Simulation summary

Formula, Space group, Case, measured, Functional, Remark, Result
PdNi4Ag, F-43m, at the lattice parameters of PdCu4Ag, -, MS-B86bl, -, DOS within ~0.2 eV of E_F 0.800 states/eV per atom; spin polarization ratio near the Fermi energy -55.39 %; maximum local spin moment 0.646 μB
L12 Au3Cu, -, biaxially strained by +2% in the (110) plane, -, r²SCAN, doubtful, DOS within ~0.2 eV of E_F 0.316 states/eV per atom; mean Fermi velocity ⟨v_F⟩ 9.140 10⁵ m/s
Zr3ReAl3Si2, P-62m, "+3% strain along [0001], no Poisson relaxation", -, GGA-PBEsol, -, "DOS within ~0.2 eV of E_F 0.559 states/eV per atom; strain energy E_s 11.36 meV atom⁻¹; σ (uniaxial, tension positive) 7.000 GPa"
TaNb2S3Se3, P3m1, -, -, LDA, -, DOS within ~0.2 eV of E_F 0.623 states/eV per atom
In3Sb2As, I4/mmm, +0.8% uniaxial strain along [110], -, MS-PBEl, -, DOS within ~0.2 eV of E_F 0.563 states/eV per atom
RhPt2Cu4Ni, I4/mmm, biaxially strained by -0.5% in the (001) plane, -, MN15-L, -, DOS within ~0.2 eV of E_F 1.197 states/eV per atom
ScCu3O6, Cmmm, -, -, v2-sregTM, -, DOS within ~0.2 eV of E_F 0.663 states/eV per atom
YCo5, P6/mmm, "+1.5% strain along [11-20], no Poisson relaxation", "unstrained YCo5 (CaCu5 type, P6/mmm): ordered moment = 1.72 μB (for Co, 3g site, neutron diffraction)", GGA-PBEsol, -, "DOS within ~0.2 eV of E_F 1.536 states/eV per atom; spin polarization ratio near the Fermi energy -78.70 %; maximum local spin moment 1.588 μB; strain energy E_s 2.057 meV atom⁻¹; σ (uniaxial, tension positive) 3.310 GPa"
Sn3Se4Te2, P3m1, -, -, TM, -, DOS within ~0.2 eV of E_F 0.493 states/eV per atom
HfTiV2N4, Pmm2, uniaxially strained by -1.6% along [001], -, TPSS, -, DOS within ~0.2 eV of E_F 0.609 states/eV per atom
CoNi4Cu3, P2/m, biaxially strained by +2% in the (001) plane, -, r²SCAN, -, DOS within ~0.2 eV of E_F 0.867 states/eV per atom; spin polarization ratio near the Fermi energy -60.33 %; maximum local spin moment 2.020 μB
Co5Ni2, I4/mmm, at 2 GPa, -, GGA-PBEsol, -, DOS within ~0.2 eV of E_F 1.079 states/eV per atom; spin polarization ratio near the Fermi energy -72.04 %